1. Cl$_4$InK$_2$Rb (P2/m), (001) biaxial strain, ε$_∥$ = +1.5%, ε$_⊥$ = 0: r2SCAN avg. NN distance r$_{NN}$ 3.200 Å, shortest In–X distance (X in the first shell) 3.252 Å, maximum first-shell bond length around indium 3.265 Å